According to HSE06 at r2SCAN's lattice, the complex formed by the Fe interstitial and a substitutional B dopant in diamond cubic elemental silicon (charge state +1, Cs symmetry, close to C3v) has an average B–Si bond length (4 bonds of the defect B, 64-site supercell, single k-point) of 2.148 Å.